HSE06 run on Ga2O3 in Pbcn, no. 60, +1% uniaxial deformation along [001] finished: calculated smallest direct gap = 4.410 eV, E_strained − E_unstrained = 0.839 meV atom⁻¹, uniaxial normal stress (compression negative) = 2.844 GPa; vs lab value: unstrained Ga2O3 (β, C2/m): smallest direct gap 4.9 eV (ARPES)
HSE06 run on Pt5AgP in P4/mmm, no. 123 finished: density of states N(E) averaged over approximately EF ± 0.2 eV = 0.507 states/eV per atom
optB88-vdW run on ordered InP0.6As0.4 in Imm2, no. 44 finished: mean atomic volume = 27.6 Å³ per atom
HSE06 run on NbMo2SiC4 in P3m1, no. 156 finished: enthalpy of formation = 0.13 eV/atom
BEEF-vdW run on ordered Mg0.75Cd0.25O in Cmmm, no. 65 finished: enthalpy of formation = -2.30 eV/atom
HSE06 run on AgTlTe in Pnma, no. 62 finished: longest Te bond length in the first coordination shell = 3.108 Å
HSE06 run on GaAl3P3As in Amm2, no. 38 finished: calculated smallest direct gap = 2.047 eV
r²SCAN run on BaAlBSnO6 in R3 finished: average high-frequency dielectric constant = 3.111, static refractive index n(0) averaged over directions = 1.764, Δn (ne − no) = -0.088